Simulation summary

compound & system & functional & remark & E_ads of the unreacted molecule (negative = bound) [eV] & E(separated products) − E(separated reactants) [eV] & reaction energy from separated reactants to adsorbed products, before desorption [eV] & desorption energy of the gaseous product [eV] \\
\hline
Si(100)-(2×1) with H-Si-Si-H surface dimers & reaction Si-H* + Si2Cl6 → Si-Si(SiCl3)Cl2* + HCl (ligand exchange on a hydrogen-ended surface; SiCl3 = trichlorosilyl), 1.18 nm² simulation cell & ωB97M-V//r²SCAN+rVV10 with a CCSD(T) cluster correction & not checked against measurements & -0.63 & 0.22 & 0.22 & 0.00 \\